- h-BN (P63/mmc), B on N's site, at the measured lattice, charge +1, spin 1/2, about C1 symmetry, nucleus: B with 3 B at 1.69 to 1.83 Å and 1 N at 1.77 Å, part of the defect and with the most spin: r2SCAN on HSE06 geometries (remark: the state is in doubt; in a test radical the isotropic part was over 25% off the all-electron value) a_iso(¹¹B) 45.9 MHz, dipolar hyperfine coupling T of ¹¹B (A∥ = a_iso + 2T) 34.0 MHz